Simulation summary

compound & symmetry & case & functional & result \\
\hline
monoclinic OSY & Cm & - & DFT-PBEsol & lowest Γ-point phonon frequency excluding acoustic modes (imaginary reported as negative) 91.41 cm⁻¹; ε∞ (isotropic average) 5.815; directionally averaged long-wavelength refractive index 2.411 \\
rhombohedral Cd₅Hg₂S₇ (cadmium mercury sulfide) & R3m & - & Stillinger-Weber (force field) & lowest Γ-point phonon frequency excluding acoustic modes (imaginary reported as negative) 32.13 cm⁻¹ \\
tetragonal CdSeSnTe & P4/mmm & - & PET-OMat-S (machine-learned potential) & lowest Γ-point phonon frequency excluding acoustic modes (imaginary reported as negative) -62.14 cm⁻¹ \\
EuCo4P3 & P4/mmm & - & DFT-r2SCAN & lowest Γ-point phonon frequency excluding acoustic modes (imaginary reported as negative) 91.95 cm⁻¹ \\
CdGa4Sb4Se & R3m & - & PET-MAD-S 1.6 (machine-learned potential) & lowest Γ-point phonon frequency excluding acoustic modes (imaginary reported as negative) 30.62 cm⁻¹ \\
cubic Dy-Cu-Pb compound DyCuPb & F4̄3m & - & MACE-MPA-0 (machine-learned potential) & lowest Γ-point phonon frequency excluding acoustic modes (imaginary reported as negative) 110.4 cm⁻¹ \\
Ga2Al4N5P & P3m1 & - & PET-OMat-S (machine-learned potential) & lowest Γ-point phonon frequency excluding acoustic modes (imaginary reported as negative) 72.80 cm⁻¹ \\
cubic Pa-Ru-In compound PaRu₂In & Fm3̄m & (001) biaxial strain, ε = -1.6% & DFT-PBEsol & lowest Γ-point phonon frequency excluding acoustic modes (imaginary reported as negative) 100.4 cm⁻¹ \\